First-principles data

amorphous InGaZnO4, Zn atom (bonded to 3 O; to 4 O without the defect; 2.10 Å from the defect) at an O vacancy (charge 0; the missing O was bonded to 2 Ga and 1 Zn; nearest metals In at 2.1 Å, Zn at 2.1 Å, Ga at 2.2 Å, Ga at 2.9 Å and In at 3.2 Å) | HSE06 on r2SCAN geometries (remark: such values missed their lab check; a learned potential made the glass) | nuclear quadrupole coupling constant C_Q of ⁶⁷Zn 12.3 MHz